Calculated properties

crystal & system & method & remark & C_Q(¹⁷O) [MHz] \\
\hline
amorphous InGaZnO4 of low density (4.75 g/cm³) & O atom (bonded to 2 In and 1 Ga; 3.98 Å from the defect) at interstitial H (charge +1; as a hydroxyl; nearest metals Zn at 2.4 Å, Ga at 2.5 Å, Ga at 2.6 Å, In at 2.8 Å and In at 3.0 Å) & LAK on r2SCAN geometries & such values missed their lab check; a learned potential made the glass; includes a lasting rearrangement of the glass & -4.73 \\